## Al$_{3}$AuCa$_{3}$Si$_{2}$ (P$\bar{6}$2m, hexagonal)
r2SCAN results
modulus of the gold nuclear quadrupole coupling e²Qq/h: 19.8 MHz
frequency of the uppermost Au NQR line: 9.88 MHz

## IrNiBa$_{2}$ (R3m, rhombohedral)
r2SCAN+rVV10 results
modulus of the iridium nuclear quadrupole coupling e²Qq/h: 216 MHz
frequency of the uppermost Ir NQR line: 108 MHz

## Ga$_{2}$AuSc$_{2}$ (P4/mbm, tetragonal)
r2SCAN results
modulus of the gold nuclear quadrupole coupling e²Qq/h: 83.9 MHz
frequency of the uppermost Au NQR line: 41.9 MHz

## K2AuTaSe4 (Fddd)
r2SCAN+rVV10 results
modulus of the gold nuclear quadrupole coupling e²Qq/h: 178 MHz
frequency of the uppermost Au NQR line: 89.0 MHz